Computed values

bare (-111) surface of monoclinic HfO2, top Hf atom (originally bonded to 6 O) carrying 2 SCH3 (the surface has 2 H on its O atoms), simulation cell with a 1.31 nm² cross-section parallel to the surface / r²SCAN+rVV10 / Bader atomic charge of Hf 2.62 e / total ligand charge from Bader analysis -1.21 e / outward displacement of the Hf atom 0.05 Å / minimum bond length of the Hf atom to the surface 2.08 Å / number of remaining Hf–surface bonds 5